{"formula": "CuIn2Se3Br", "sg": "P1, no. 1", "xc": "DFT (r2SCAN)", "ΔEf [eV per atom]": -0.6}
{"formula": "BiRhTe", "sg": "P213, no. 198", "xc": "r2SCAN+rVV10", "ΔEf [eV per atom]": -0.4}
{"formula": "AgCd7Sn8Sb8As8", "sg": "P1", "xc": "r2SCAN+rVV10", "ΔEf [eV per atom]": -0.1}
{"formula": "BiInS", "sg": "C2/m, no. 12", "xc": "r2SCAN+rVV10", "ΔEf [eV per atom]": -0.4}
{"formula": "In15Ge16TcTe48", "sg": "C2, no. 5", "xc": "r2SCAN+rVV10", "ΔEf [eV per atom]": -0.3}
{"formula": "La3CoSn7", "sg": "Amm2, no. 38", "xc": "r2SCAN+rVV10", "ΔEf [eV per atom]": -0.6}
{"formula": "Nb3Pd", "sg": "Pm-3n, no. 223", "xc": "DFT (r2SCAN)", "ΔEf [eV per atom]": -0.2}
{"formula": "Cd4BeTe5", "sg": "Imm2, no. 44", "xc": "r2SCAN+rVV10", "ΔEf [eV per atom]": -0.5}
{"formula": "Ag2Cd(CO3)2", "sg": "R-3, no. 148", "xc": "hybrid DFT (HSE06)", "ΔEf [eV per atom]": -1.1}
{"formula": "Mg4Hg3In", "sg": "Pmmm, no. 47", "xc": "DFT (r2SCAN)", "ΔEf [eV per atom]": -0.2}
{"formula": "Hf8Si(CN2)3N10", "sg": "C2/m, no. 12", "case": "spin-paired calculation", "xc": "r2SCANh", "ΔEf [eV per atom]": -1.2}
{"formula": "Mg16OTe8S7", "sg": "I-4, no. 82", "xc": "HSEsol", "ΔEf [eV per atom]": -1.3}